| Formula | Space group | System | Functional | Remark | Result |
|---|---|---|---|---|---|
| orthorhombic Hf0.5Zr0.5O2 between W(001) electrodes with 6.0 more O per nm² | - | W atom (bonded to 12 W at 2.61 to 3.30 Å; 3.4 Å from the defect's centre; 1.5 Å into the electrode from the electrode's outer plane that the polarization points towards) at Al on W's site (0.6 Å outside the electrode's outer plane that the polarization points towards) in a stack | PBEsol ΔSCF on r²SCAN geometries | atoms' shifts narrowly missed their lab check; one small model of the interface; the stack has a lower, rebuilt form | core-level W 4f binding-energy shift (relative to the same atom without the defect) 0.08 eV; initial-state part of the W 4f shift (relative to the same atom without the defect) 0.18 eV; final-state (screening) part of the W 4f shift (relative to the same atom without the defect) -0.10 eV |
| monoclinic HfO2 | P21/c | Sn_Hf-W_Hf associate, charge +2, atom: W with 7 O at 1.87 to 2.23 Å, part of the defect | HSE06 ΔSCF on r²SCAN geometries | such values missed their lab check, which had only other elements | core-level W 4f binding-energy shift (relative to W on Hf's site at charge +2) -0.13 eV |